DFT results

HgSe<sub>2</sub>Zn [P3m1, no. 156] by PET-MAD-S 1.6 (machine-learned potential) => elastic stiffness constant C<sub>44</sub> 16.69 GPa, Poisson's ratio (Hill) 0.337, polycrystalline longitudinal sound velocity 3.387 km/s, shear sound speed (polycrystalline) 1.680 km/s, Debye temperature derived from elastic moduli 189.3 K
Al<sub>4</sub>InN<sub>5</sub> [R-3m, no. 166] by PET-OMat-S (machine-learned potential) => elastic stiffness constant C<sub>44</sub> 144.8 GPa
Mo<sub>6</sub>NdTe<sub>8</sub> [R-3, no. 148] by PET-OMat-S (machine-learned potential) => elastic stiffness constant C<sub>44</sub> 33.68 GPa
AlBN<sub>4</sub>Sc<sub>2</sub> [P4/mmm, no. 123] by PET-OMAD-S (machine-learned potential) => elastic stiffness constant C<sub>44</sub> 157.2 GPa, Poisson's ratio (Hill) 0.191, polycrystalline longitudinal sound velocity 9.936 km/s, shear sound speed (polycrystalline) 6.141 km/s, Debye temperature derived from elastic moduli 950.2 K
PtW<sub>3</sub> [Pm-3m, no. 221] by LDA => elastic stiffness constant C<sub>44</sub> 208.8 GPa, Poisson's ratio (Hill) 0.322, polycrystalline longitudinal sound velocity 5.107 km/s, shear sound speed (polycrystalline) 2.615 km/s, Debye temperature derived from elastic moduli 352.5 K
Mg<sub>4</sub>SeTe<sub>3</sub> [P-4m2, no. 115] by MACE-MPA-0 (machine-learned potential) => elastic stiffness constant C<sub>44</sub> 18.18 GPa, Poisson's ratio (Hill) 0.346, polycrystalline longitudinal sound velocity 3.990 km/s, shear sound speed (polycrystalline) 1.934 km/s, Debye temperature derived from elastic moduli 203.2 K
SSn<sub>2</sub>Te [P4/mmm, no. 123] by rev-vdW-DF2 => elastic stiffness constant C<sub>44</sub> 15.11 GPa, Poisson's ratio (Hill) 0.246, polycrystalline longitudinal sound velocity 3.805 km/s, shear sound speed (polycrystalline) 2.209 km/s, Debye temperature derived from elastic moduli 234.8 K
Co<sub>2</sub>Fe<sub>3</sub>Mn [P-3m1, no. 164] by MACE-MPA-0 (machine-learned potential) => elastic stiffness constant C<sub>44</sub> 74.16 GPa
titanium orthosilicate [P-42<sub>1</sub>m, no. 113] by MACE-MPA-0 (machine-learned potential) => elastic stiffness constant C<sub>44</sub> 158.9 GPa
WZ indium monoarsenide by PBEsol => elastic stiffness constant C<sub>44</sub> 20.94 GPa, Poisson's ratio (Hill) 0.301, theoretical Vickers hardness (H<sub>v</sub>, empirical model) 3.839 GPa, polycrystalline longitudinal sound velocity 4.004 km/s, shear sound speed (polycrystalline) 2.135 km/s, Debye temperature derived from elastic moduli 233.2 K; vs experimental value: InAs (F-43m): Poisson's ratio 0.3, Knoop hardness 380 kgf/mm² (25 g load, orientation-dependent), longitudinal speed of sound 4.2 km/s, transverse speed of sound 2.35 km/s; InAs (zinc blende, F-43m): Debye temperature 247 K
Al<sub>2</sub>Ga<sub>3</sub>InN<sub>6</sub> [P3m1, no. 156] by PET-OMAD-S (machine-learned potential) => elastic stiffness constant C<sub>44</sub> 75.57 GPa
Li<sub>2</sub>O<sub>6</sub>PTa [R3, no. 146] by CHGNet 0.3.0+D3(BJ) (machine-learned potential) => elastic stiffness constant C<sub>44</sub> 26.25 GPa, Poisson's ratio (Hill) 0.292, polycrystalline longitudinal sound velocity 5.237 km/s, shear sound speed (polycrystalline) 2.838 km/s, Debye temperature derived from elastic moduli 447.0 K
TiMo3Fe8 [P3m1] by EAM (force field) => elastic stiffness constant C<sub>44</sub> 73.77 GPa
gold by r2SCAN => elastic stiffness constant C<sub>44</sub> 25.94 GPa; vs experimental value: C44 42 GPa (fcc, 298 K)
Co<sub>4</sub>Fe<sub>5</sub>Ni [P4/mmm, no. 123] by EAM (force field) => elastic stiffness constant C<sub>44</sub> 123.7 GPa, Poisson's ratio (Hill) 0.339
Al<sub>2</sub>NP [P3m1, no. 156] by PBE (remark: doubtful) => elastic stiffness constant C<sub>44</sub> 49.29 GPa, Poisson's ratio (Hill) 0.292, theoretical Vickers hardness (H<sub>v</sub>, empirical model) 8.122 GPa, polycrystalline longitudinal sound velocity 8.251 km/s, shear sound speed (polycrystalline) 4.471 km/s, Debye temperature derived from elastic moduli 598.8 K